Computed values

[rev-vdW-DF2] a bilayer of BiTeBr (Br-Bi-Te from the bottom) on BiTeBr (Te-Bi-Br from the bottom) in AbC AbC stacking, sites lettered from the bottom, anions in capitals (remark: not checked against measurements): interlayer shear mode of rigid layers = 12.3 cm-1, interlayer breathing mode of rigid layers = 21.3 cm-1
[r²SCAN+rVV10] AbC AbC-stacked parallel bilayer of CdI2-structured ZnBr2 on SnSe2, stacking written from the bottom layer up, anion sites capitalized, lattice mismatch fully accommodated by strain (remark: not checked against measurements; rough, as the fitted sliding curve is poor): interlayer shear mode of rigid layers = 13.8 cm-1